According to PET-OMAD-S (machine-learned potential), rhombohedral ReMgAs2 (#160) has a lowest optical phonon at the zone centre (negative if imaginary) of 54.10 cm⁻¹.

At the GGA-PBEsol level, Mg4SeTe3 (P-4m2) shows a volume of 31.4 Å³ per atom.